Simulation summary

Calculations on Zn₂SeTe (space group R-3m, No. 166) with r²SCAN yield a formation energy of -0.36 eV per atom. With vdW-DF3-opt1, we obtain for Cs₂NaTaSe₄ (space group I-42m, No. 121) a formation energy of -1.12 eV per atom. With PBEsol, we obtain for pyrite-type nickel diarsenide a formation energy of -0.29 eV per atom. Calculations on Sb₃Al₂PAs₄ (space group R3m, No. 160) with WC (remark: doubtful: it includes the strain energy of another functional's geometry) yield a formation energy of 0.05 eV per atom. Calculations on HfTi2Te6 (space group P-31m) with r2SCAN+rVV10 yield a formation energy of -0.87 eV per atom. With RPA@r2SCAN, we obtain for Cd₂GeS₄ (space group I-42m, No. 121) a formation energy of -0.71 eV per atom. With PBEsol, we obtain for Sn₆S₃Te₂Se (space group Cm, No. 8) a formation energy of -0.39 eV per atom. With LAK, we obtain for VMnGa (space group I4mm, No. 107) (remark: doubtful: it includes the strain energy of another functional's geometry) a formation energy of 0.07 eV per atom. With optB88-vdW, we obtain for Ga₂C (space group P6₃/mmc, No. 194) a formation energy of 0.49 eV per atom. With PET-OMAD-S (machine-learned potential), we obtain for Pb₅S₂Se₃ (space group R3m, No. 160) a formation energy of -0.32 eV per atom. With PBEsol, we obtain for Ba₂LuPO₆ (space group Fm-3m, No. 225) a formation energy of -2.89 eV per atom. Calculations on Sn₂Ge₂PAs₃ (space group C2, No. 5) with HSE06 yield a formation energy of 0.17 eV per atom. With HSE06, we obtain for Ba₂NiZn (space group R3m, No. 160) a formation energy of -0.11 eV per atom. Calculations on Cs₃Ag₃P₂ (space group R-3m, No. 166) with BLYP (remark: doubtful: it relaxed to a cell whose proportions differ from the given one's by over 8%) yield a formation energy of -0.42 eV per atom. Calculations on Ba₂AlTaO₆ (barium aluminum tantalate) (space group Fm-3m, No. 225) with rSCAN yield a formation energy of -3.35 eV per atom. Calculations on CdBiP (space group C2, No. 5) with PET-MAD-S 1.6 (machine-learned potential) yield a formation energy of 0.01 eV per atom.